Within r²SCAN, LiCrMoCl$_7$ (C2, No. 5) (remark: the magnetic order is undecided) is found to have a magnetization M of 0.0 μ_B/atom. Within HSE06, Cs2Ag2TiTe4 (C222) is found to have a computed lowest direct bandgap of 1.97 eV.